First-principles data

[r2SCAN meta-GGA] orthorhombic molybdenum hemicarbide (No. 60), migration of the oxygen interstitial, at the highest-energy transition state for diffusion along [001], O coordinated by 4 Mo and 2 C: lower O vibrational frequency ħω normal to the jump path in a rigid host lattice = 45 meV, vibrational quantum of O for the higher of two modes orthogonal to the reaction coordinate (rigid host) = 80 meV